Calculated properties

HSE06 gives Ag<sub>i</sub> in cubic La<sub>2</sub>O<sub>3</sub> (remark: this charge state isn't settled) a d<sub>min</sub>(Ag–O), q = -2 of 2.79 Å.
r²SCAN gives Ag<sub>Te</sub> in paratellurite (TeO<sub>2</sub>) a d<sub>min</sub>(Ag–O), q = +1 of 2.12 Å, a Δr(Ag) from the lattice site, q = +1 of 0.38 Å, a d<sub>min</sub>(Ag–O), q = -1 of 2.03 Å, a Δr(Ag) from the lattice site, q = -1 of 0.58 Å, a d<sub>min</sub>(Ag–O), q = -2 of 2.11 Å and a Δr(Ag) from the lattice site, q = -2 of 0.45 Å.
HSE06 predicts that Ag<sub>Pb</sub> in Pb<sub>2</sub>ZrTiO<sub>6</sub> [R3m, No. 160] (substitutional site 3a, coordination number 9 with O ligands, mean bond length at the site 2.77 Å) has a d<sub>min</sub>(Ag–O), q = +1 of 1.98 Å, a Δr(Ag) from the lattice site, q = +1 of 1.41 Å, a d<sub>min</sub>(Ag–O), q = -1 of 2.56 Å, a Δr(Ag) from the lattice site, q = -1 of 0.19 Å, a d<sub>min</sub>(Ag–O), q = -2 of 2.59 Å and a Δr(Ag) from the lattice site, q = -2 of 0.13 Å.
DD-RSH-CAM predicts that Ag<sub>Li</sub> in rhombohedral LiNbO<sub>3</sub> [R3c, No. 161] has a d<sub>min</sub>(Ag–O), q = +4 of 1.95 Å, a Δr(Ag) from the lattice site, q = +4 of 0.27 Å, a d<sub>min</sub>(Ag–O), q = +3 of 1.97 Å, a Δr(Ag) from the lattice site, q = +3 of 0.22 Å, a d<sub>min</sub>(Ag–O), q = +2 of 2.14 Å and a Δr(Ag) from the lattice site, q = +2 of 0.12 Å.
r²SCAN predicts that Ag<sub>Zn</sub> in ordered inverse spinel Zn<sub>2</sub>SnO<sub>4</sub> [P4<sub>1</sub>22, No. 91] (substitutional site 4a, coordination number 6 with O ligands, mean bond length at the site 2.13 Å) (remark: this charge state isn't settled) has a d<sub>min</sub>(Ag–O), q = +2 of 2.05 Å, a Δr(Ag) from the lattice site, q = +2 of 0.11 Å, a d<sub>min</sub>(Ag–O), q = +1 of 2.15 Å, a Δr(Ag) from the lattice site, q = +1 of 0.08 Å, a d<sub>min</sub>(Ag–O), q = 0 of 2.17 Å and a Δr(Ag) from the lattice site, q = 0 of 0.05 Å.
HSE06 predicts that Ag<sub>Ti</sub> in cubic SrTiO<sub>3</sub> has a d<sub>min</sub>(Ag–O), q = +1 of 1.97 Å, a Δr(Ag) from the lattice site, q = +1 of 0.00 Å, a d<sub>min</sub>(Ag–O), q = -1 of 2.07 Å, a Δr(Ag) from the lattice site, q = -1 of 0.00 Å, a d<sub>min</sub>(Ag–O), q = -2 of 2.09 Å and a Δr(Ag) from the lattice site, q = -2 of 0.00 Å.
HSE06 gives Ag<sub>Zr</sub> in HfZrO<sub>4</sub> [P2<sub>1</sub>, No. 4] (atomically ordered alloy) a d<sub>min</sub>(Ag–O), q = -3 of 2.20 Å and a Δr(Ag) from the lattice site, q = -3 of 0.11 Å.
r²SCAN gives Ag<sub>i</sub> in corundum-type Ga<sub>2</sub>O<sub>3</sub> a d<sub>min</sub>(Ag–O), q = +4 of 1.97 Å, a d<sub>min</sub>(Ag–O), q = +3 of 2.05 Å, a d<sub>min</sub>(Ag–O), q = +2 of 2.11 Å and a d<sub>min</sub>(Ag–O), q = +1 of 2.20 Å.